Crystal & Symmetry & Method & Result \\
\hline
K$_{3}$Tl$_{3}$MgBr$_{8}$ & R$\bar{3}$m & r²SCAN+rVV10 shifted to the HSE06 gap & refractive index n (λ → ∞) 1.82; ε$_{∞}$ 3.32; n(589 nm) 1.87; long-wavelength birefringence 0.048; Δn at 589 nm 0.056; Abbe number V$_{d}$ 23 \\
Tl$_{2}$HgZrCl$_{6}$ & R3 & r²SCAN+rVV10 shifted to the HSE06 gap & threshold energy for direct absorption of 1 per micrometer 3.75 eV; calculated excess of the optical onset over the energy gap 0.02 eV; threshold energy for direct absorption of 10 per micrometer 3.83 eV; α at 589 nm (direct transitions only) 0.00 per μm; theoretical maximum power conversion efficiency of a 0.5 μm thick solar cell from direct absorption 0.4 % \\
Rb$_{3}$Hg$_{4}$F$_{12}$ & Im$\bar{3}$ & r²SCAN & mean Bader charge on rubidium atoms 0.92 e; mean Bader charge on mercury atoms 1.41 e; mean Bader charge on fluorine atoms -0.70 e \\
YRh$_{2}$Zn$_{10}$ & Fmmm & r²SCAN & mean Bader charge on yttrium atoms 1.71 e; mean Bader charge on rhodium atoms -0.78 e; mean Bader charge on zinc atoms -0.01 e \\
ZrZn$_{4}$ & Fm$\bar{3}$m & r²SCAN & average Bader volume of Zr 15.3 Å^3; average Bader volume of Zn 15.6 Å^3 \\
SrLuCuS3 & Cmcm & r²SCAN & hydrostatic pressure coefficient of the energy gap -18.5 meV/GPa; calculated band gap volume deformation potential 1.16 eV; calculated a$_{V}$ (lowest direct gap) 0.23 eV; bulk modulus of elasticity 62.7 GPa \\
Ni2FeGeO6 & P1 & r²SCAN+U & modulus of rigidity 93.7 GPa; elastic modulus (E) 245 GPa; Poisson coefficient 0.31; D$_{calc}$ 5.90 g/cm3; bulk modulus of elasticity 212 GPa; universal anisotropy index (5G_V/G$_{R}$ + K$_{V}$/K$_{R}$ − 6) 0.18 \\
V$_{5}$Mo$_{4}$ & I4/mmm & r²SCAN & real relative permittivity (n² − k²) at 633 nm -0.55; Im(ε) at 633 nm 29 \\
NdTe$_{3}$ & Cmcm & r²SCAN+rVV10 & Nd 5d partial density of states at the Fermi level per eV per Nd atom 0.033; Te 5s partial density of states at the Fermi level per eV per Te atom 0.016; Te 5p partial density of states at the Fermi level per eV per Te atom 0.23 \\
Li$_{2}$ZrN$_{2}$ & P$\bar{3}$m1 & r²SCAN & K$_{0}$ 143 GPa \\
orthorhombic SrCeO$_{3}$ & - & r²SCAN & single-crystal elastic constant C11 208 GPa; single-crystal elastic constant C12 79.2 GPa; single-crystal elastic constant C13 95.7 GPa; single-crystal elastic constant C22 191 GPa; single-crystal elastic constant C23 83.2 GPa; single-crystal elastic constant C33 193 GPa \\
Co2NiPt9 & P4/mmm & r²SCAN & ρλ along the worst axis 8.63 ×10⁻¹⁶ Ω m²; current spin polarisation P 22 % \\